Q: What does r2SCAN+rVV10 give for tetragonal AlIn10ZnHf4 in P4mm?
A: The incompressibility is 94 GPa.

Task: estimate the r2SCAN+rVV10 result for the monoclinic AlIn4AgSe8 (121) surface in P2 (remark: may be polar).
Answer: surface energy per unit area 0.5 J m-2

Task: estimate the DFT (r2SCAN) result for the (110) surface of SrGa2Al2 in I4/mmm.
Answer: work function Φ 3.7 eV

Task: estimate the hybrid DFT (HSE06) result for orthorhombic UCrO4 in Pbcn.
Answer: maximum atomic magnetic moment μ_max 2.43 μB, magnetisation μ_0M 0.64 T and energy of the lowest non-ferromagnetic order relative to the ferromagnetic state 2 meV per magnetic atom